DFT-r2SCAN run on Al3Sc [#221], W-on-Sc substitution (WSc) (remark: not checked against measurements) finished: defect formation energy relative to the lowest-energy W site at the Al-rich limit where a native defect becomes spontaneous = 0.00 eV, defect formation energy relative to the lowest-energy W site at the Sc-rich limit where a native defect becomes spontaneous = 1.90 eV, defect formation energy relative to the lowest-energy W site, with chemical potentials halfway between their extremes = 0.17 eV
DFT-r2SCAN run on CuAl [#12], W-on-Cu substitution (WCu), the 2a Cu site, cell with β = 125° (remark: not checked against measurements) finished: defect formation energy relative to the lowest-energy W site at the Cu-rich limit where a native defect becomes spontaneous = 0.77 eV, defect formation energy relative to the lowest-energy W site at the Al-rich limit where a native defect becomes spontaneous = 0.77 eV, defect formation energy relative to the lowest-energy W site, with chemical potentials halfway between their extremes = 0.77 eV
DFT-PBEsol run on CoSi2 [Fm-3m], W on Si's site (remark: not checked against measurements) finished: defect formation energy relative to the lowest-energy W site at the Co-rich limit where a native defect becomes spontaneous = 0.06 eV, defect formation energy relative to the lowest-energy W site at the Si-rich limit where a native defect becomes spontaneous = 0.49 eV, defect formation energy relative to the lowest-energy W site, with chemical potentials halfway between their extremes = 0.28 eV
DFT-r2SCAN run on Mo3Al [Pm-3n], W on Mo's site (remark: not checked against measurements) finished: defect formation energy relative to the lowest-energy W site at the Mo-rich limit where a native defect becomes spontaneous = 0.33 eV, defect formation energy relative to the lowest-energy W site at the Al-rich limit where a native defect becomes spontaneous = 0.00 eV, defect formation energy relative to the lowest-energy W site, with chemical potentials halfway between their extremes = 0.00 eV